{"formula": "Ca3N2", "sg": "R-3c, #167", "xc": "r2SCAN", "calculated band gap E_g [eV]": 1.22, "experimental value": "Ca3N2 (α, anti-bixbyite, Ia-3): band gap 1.55 eV"}
{"formula": "Mo2Nb2O11", "sg": "C2/m, #12", "xc": "r2SCAN+D4", "formation enthalpy [eV atom⁻¹]": -2.46}
{"formula": "BaC2N2S2", "sg": "C2/m, #12", "xc": "DD-r2SCANH with spin-orbit coupling", "calculated band gap E_g [eV]": 6.25}
{"formula": "2H-LiNbS2", "sg": "P63/mmc", "xc": "HSE06", "formation enthalpy [eV atom⁻¹]": -1.49}